{"compound": "*SiHBr3 → *SiBr3 + *H over W(110)", "method": "rev-vdW-DF2", "remark": "this method missed its lab check; it probably has a faster way to split; the saddle is mainly another motion than the bond's breaking", "activation energy (Ea) relative to the adsorbed reactant state [eV]": 0.19, "apparent activation energy relative to the gas-phase reactant [eV]": -0.74}
{"compound": "the reaction CH3C(CH)N* → CH2C(CH)N* + H* on Mo(111)", "method": "r2SCAN+rVV10//rev-vdW-DF2", "remark": "the same calculation in rev-vdW-DF2 missed its lab check", "activation energy (Ea) relative to the adsorbed reactant state [eV]": 0.99}